compound & space group & system & method & remark & result \\
\hline
Mg6 O7 Zn1 & R-3m & -0.75% biaxial strain in the (10-10) plane & PET-MAD-S 1.6 (machine-learned potential) & - & average volume per atom 9.2 Å^3/atom \\
La2FeAlO6 & P4/mmm & - & PBE & - & Fermi-level density of states 0.263 states/eV per atom; near-E_F spin polarization -55.66 % \\
Zr2Co2In & P4/mbm & +1.5% uniaxial strain along [100] & SevenNet-l3i5 (machine-learned potential) & - & strain energy per atom 0.710 meV per atom; uniaxial stress (+ tensile, − compressive) 0.872 GPa \\
LaScF6 & P2/m & - & PET-MAD-S 1.6 (machine-learned potential) & - & frequency of the lowest Γ-point optical mode (negative values denote imaginary frequencies) -185.3 cm^-1 \\
Hf1 O4 Zr1 & P-4m2 & -3% biaxial strain in the (001) plane & PBEsol & - & out-of-plane strain ε_⊥ for the (001) orientation 1.540 % \\
Ga1 N2 Y1 & Cm & - & PET-MAD-S 1.6 (machine-learned potential) & - & frequency of the lowest Γ-point optical mode (negative values denote imaginary frequencies) 85.47 cm^-1 \\
Sn4S7Se & Pm & - & SevenNet-l3i5+D3(BJ) (machine-learned potential) & without LO-TO splitting & top zone-centre optical mode 331 cm^-1 \\
Li1 Rh1 & P-6m2 & -3% biaxial strain in the (0001) plane & PBE+rVV10L & - & D(E) averaged from about 0.2 eV below to about 0.2 eV above E_F 0.682 states/eV per atom; average band velocity magnitude at E_F 4.776 10⁵ m/s; strain energy per atom 33.86 meV per atom; average in-plane stress (tensile positive) -14.53 GPa \\